DFT results

At the HSE06 level, W at an interstitial site in ZnTe (zinc telluride) (F-43m) shows a charge-state transition level (+2/+3) referenced to the VBM of 0.31 eV, a charge-state transition level (+2/+3) under the CBM of 2.01 eV, a charge-state transition level (+1/+2) referenced to the VBM of 0.90 eV, a charge-state transition level (+1/+2) under the CBM of 1.42 eV, a charge-state transition level (0/+1) referenced to the VBM of 1.49 eV and a charge-state transition level (0/+1) under the CBM of 0.83 eV.
According to r2SCAN with HSE06 band edges, Cl on S's site in HoCuS2 (Pnma) (site 4c at 0.3 0.25 0.26) (remark: further charges may be stable; 4f levels left out) has a charge-state transition level (-1/+1) referenced to the VBM of 2.56 eV and a charge-state transition level (-1/+1) under the CBM of 0.07 eV.
At the PBE0 level, Ge on Ga's site next to Si on Ga's site in beta-Ga2O3 (C2/m) (remark: at or just beyond a band edge in HSE06) shows a charge-state transition level (0/+2) referenced to the VBM of 4.61 eV and a charge-state transition level (0/+2) under the CBM of 0.29 eV.
According to r2SCAN+rVV10 with HSE06 band edges, H at an interstitial site in InGa2As3 (indium gallium arsenide) (Cc) has a charge-state transition level (-1/+1) referenced to the VBM of 0.79 eV and a charge-state transition level (-1/+1) under the CBM of 0.22 eV.